Simulation summary

With LAK with a full core hole on r²SCAN geometries, we obtain for an O atom (of a hydroxyl; neighbours In at 2.22 Å (which has 6 O), In at 2.26 Å (6 O), Zn at 2.29 Å (5 O); H at 0.973 Å; 0.97 Å from the defect) at interstitial H (charge +1; as a hydroxyl; nearest metals Zn at 2.3 Å, Zn at 2.5 Å, In at 2.7 Å, In at 2.7 Å and In at 2.7 Å) in a-InZnO (In:Zn = 1:2) (1 eV broadening applied, energy calibrant: measured ZnO peak) (remark: not checked against measurements; a learned potential made the glass) an O K-edge XANES peak height (absolute cross section, peak 1 of 2) of 1.42 Mb and an O K-edge XAS intensity at the top of peak 2 of 2 (as a cross section) of 0.79 Mb.
With HSE06 on r²SCAN geometries, we obtain for an In atom (bonded to 6 O; 3.82 Å from the defect) at interstitial H (charge -1; as a hydroxyl; nearest metals In at 2.6 Å, In at 2.6 Å, Ga at 2.8 Å, Ga at 2.9 Å and In at 2.9 Å) in a-InGaO (In:Ga = 2:1) (remark: such values missed their lab check, which had only other elements; a learned potential made the glass; it may ionize in a larger cell; metals trap two of the electrons, and in HSE06 such forms are almost never as stable as charge +1; includes a lasting rearrangement of the glass) a QCC C_Q for In-115 of 290 MHz.
With PBEsol ΔSCF on r²SCAN+rVV10 geometries, we obtain for a surface C atom (bonded to H and 3 C; 0.1 Å above the adsorbate-free surface's top heavy atom) beside reacted acetic acid (split into C2H3O2 (on C) and H (on C)) on bare diamond(100), with symmetric dimers (2×1) (coverage 0.99 per nm²) (remark: other products may be lower) a BE(C 1s) relative to E_vac of the surface prior to adsorption (single-line experimental calibration) of 290.33 eV and a C 1s binding energy shift relative to the substrate peak of -0.73 eV.
Calculations on an O atom (neighbours Ga at 1.81 Å (which has 4 O), Ga at 1.83 Å (4 O), Zn at 2.01 Å (4 O)) in a-GaZnO (Ga:Zn = 1:2) (no defects, quench #3) with r²SCAN ΔSCF (remark: not checked against measurements; a learned potential made the glass) yield an O 1s core-level binding energy shift relative to the O average in the defect-free film of 0.07 eV.
Calculations on a Ga atom (bonded to 5 O; to 4 O without the defect; 3.76 Å from the defect) at an O vacancy (charge +2; the missing O was bonded to 1 In and 2 Ga; nearest metals Ga at 2.5 Å, In at 2.7 Å, In at 3.4 Å, Ga at 3.6 Å and Ga at 3.7 Å) in amorphous In-Ga oxide (In:Ga = 1:5) with LAK on r²SCAN geometries (remark: such values missed their lab check; a learned potential made the glass; includes a lasting rearrangement of the glass) yield a nuclear quadrupole coupling constant C_Q of ⁷¹Ga of 17.5 MHz.
With rev-vdW-DF2, we obtain for the reaction Al(CH3)* → Al* + CH3* on Al/Ir-terminated IrAl(110) precovered with 9.8 Al per nm² (1.02 nm² cell) (remark: this method puts whole depositions too far uphill; an adsorbed state may be short-lived; the search may have missed a lower arrangement of the layer) a reaction energy E_rxn, non-interacting separate adsorbates of -0.22 eV.
With r²SCAN on HSE06 geometries, we obtain for the Ca–Cd complex (Ca_Ga–Cd_Ga) in GaN (charge -1, spin 1/2, about Cs symmetry, nucleus: Ga with 4 N at 1.94 to 1.96 Å, 3.34 Å from the atom with the most spin) (remark: the isotropic part lacks core polarization; in a test radical the isotropic part was over 25% off the all-electron value) an isotropic hyperfine parameter a(⁶⁹Ga) of -9.16 MHz and an anisotropic part (A∥ − a_iso)/2 of the ⁶⁹Ga hyperfine interaction of 0.49 MHz.
Calculations on a Ga atom (neighbours O at 1.81, 1.82, 1.84 and 1.92 Å; nearest metal Ga at 2.95 Å; 2.69 Å from the defect) at an O vacancy with two H 3.8 and 4.0 Å away (charge +1; as unbonded H and H on metal; the missing O was bonded to 3 Ga; the metals nearest to the vacant site are Ga at 1.7 Å, Ga at 2.1 Å, Ga at 2.5 Å, Ga at 3.0 Å and Ga at 3.4 Å) in a-GaZnO (Ga:Zn = 5:1) with LAK on r²SCAN geometries (remark: a learned potential made the glass; the isotropic part lacks core polarization; this form is never the stable one in HSE06) yield an isotropic average Tr(A)/3 of the ⁶⁹Ga hyperfine tensor of -36.1 MHz, a ⁶⁹Ga principal HFCC (smallest in magnitude) of -35.0 MHz, a ⁶⁹Ga hyperfine tensor eigenvalue of second-largest magnitude of -36.4 MHz and a largest-magnitude ⁶⁹Ga A-tensor principal component of -36.9 MHz.
Calculations on the gas-phase ligand exchange Sc(N(CH3)2)3 + Zn(C2H5)2 → Sc(N(CH3)2)2(C2H5) + Zn(N(CH3)2)(C2H5) with collision-limit rate theory on PW6B95-D3(BJ)//ωB97X-D3(BJ) (remark: not checked against measurements; no saddle was found, and the real rate may be far lower) yield a log10 k∞ at 100 °C (upper limit, k∞ in cm³ molecule⁻¹ s⁻¹) of -19.0, a log10 k∞ at 200 °C (upper limit, k∞ in cm³ molecule⁻¹ s⁻¹) of -16.8, a log10 k∞ at 300 °C (upper limit, k∞ in cm³ molecule⁻¹ s⁻¹) of -15.3 and a log10 k∞ at 400 °C (upper limit, k∞ in cm³ molecule⁻¹ s⁻¹) of -14.2.
Calculations on a Ga atom (bonded to 4 O; 3.93 Å from the defect) at interstitial H (charge -1; as a hydroxyl; nearest metals Zn at 2.5 Å, Ga at 2.5 Å, Ga at 2.6 Å, Zn at 2.9 Å and Ga at 3.1 Å) in amorphous mixed oxide of indium, gallium and zinc in the atomic proportions 1:2:1 with r2SCAN (remark: not checked against measurements; a learned potential made the glass; it may ionize in a larger cell; metals trap two of the electrons, and in HSE06 such forms are almost never as stable as charge +1; includes a lasting rearrangement of the glass; without the cell's charged background, about 0.2 eV higher per unit of positive charge; with the core hole its sign may differ) yield an initial-state gallium 1s core-electron binding energy minus its mean value in the film without defects of 0.35 eV and a ΔEB(Ga 1s, initial state) with respect to the same site in the defect-free cell of -0.21 eV.
Calculations on AlAs (F-43m) with Cd replacing 3.12% of the Al atoms (6.8×10²⁰ cm⁻³) (periodic dopants in charge state q = 0, undoped lattice parameters from r2SCAN, w/o SOC) with HSE06 on r²SCAN geometries (remark: this method missed its lab check) yield a m_opt (pristine host, rigid-band model, equal hole density) of 0.531 m_0 and a bare plasma frequency ωp of the pristine host under rigid-band p-type doping to the same carrier density of 1.33 eV.
With r²SCAN with a full core hole, we obtain for an O atom (neighbours Ga at 1.86 Å (which has 4 O), Ga at 1.89 Å (4 O), Zn at 1.96 Å (4 O); 3.16 Å from the defect) at an O vacancy (charge +2; the missing O was bonded to 2 Ga and 1 Zn; nearest metals Zn at 2.7 Å, Ga at 2.7 Å, Ga at 3.1 Å, Zn at 3.7 Å and Ga at 3.8 Å) in amorphous Ga-Zn oxide (Ga:Zn = 1:1) (1 eV broadening, energy scale calibrated to ZnO's measured peak) (remark: not checked against measurements; a learned potential made the glass) an O K-edge XANES peak height (absolute cross section, peak 1 of 4) of 1.14 Mb, an O K-edge XAS intensity at the top of peak 2 of 4 (as a cross section) of 1.01 Mb, an oxygen K-edge X-ray absorption cross section at peak 3 of 4 of 0.47 Mb and a σ_abs at the 4th of 4 O K-edge maxima of 0.43 Mb.
With r²SCAN ΔSCF, we obtain for an N atom (bonded to 6 Ti at 2.09 to 2.24 Å; 2.9 Å from the defect's centre; 4.4 Å into the electrode from the electrode's other outer plane) at O on N's site (4.4 Å into the electrode from the electrode's outer plane) in a stack of TiN(001)/m-HfO2(010)/TiN(001) (+7.5 O/nm²) (remark: atoms' shifts narrowly missed their lab check; one small model of the interface) a N 1s BE shift vs. the same atom without the defect of -0.12 eV.
With PBEsol, we obtain for the band of the O-H stretch of weakly hydrogen-bonded OH bonded to Si (2 modes per cell) at the reacting site before the step O-HfCl3* + N2H4 → O-HfCl2(NHNH2)* + HCl (earlier: HfCl4 binds at O-H and loses Cl as HCl) on hydroxylated (101) face of α-cristobalite SiO2 with 4.9 OH nm⁻² present as single silanols (simulation cell of 1.6 nm²) (remark: not checked against measurements; rough, from few k-points) an IR band intensity per simulation cell (sum over both field directions parallel to the surface) of 640 km/mol.
Calculations on an ordered alloy with silicon at a site fraction x = 1/16 on the tungsten sublattice of W (Im-3m) (neutral W15Si supercell, space group Pm-3m, uniaxial tension along [100], transverse stresses relaxed) with RPBE yield a true stress at 1% tensile strain of 3.32 GPa, a true stress at 2.5% tensile strain of 7.90 GPa, a true stress at 5% tensile strain of 14.3 GPa, a true stress at 7.5% tensile strain of 18.9 GPa, a true stress at 10% tensile strain of 21.1 GPa and a true stress at 12.5% tensile strain of 22.4 GPa.
With rev-vdW-DF2, we obtain for bulkward diffusion of F at C54-phase TiSi2(131) (Si/Ti termination) (axes a < b < c, 1.4 F atoms/nm², from its most stable site up to 2.15 Å deep to that 2.15 to 4.3 Å deep) (remark: not checked against measurements; a host atom moved far off its site; metastable, as a structure with a displaced host atom lies lower; the saddle leads to a state with a displaced host atom) a rate prefactor ν at 300 °C of 4.7e+12 s⁻¹.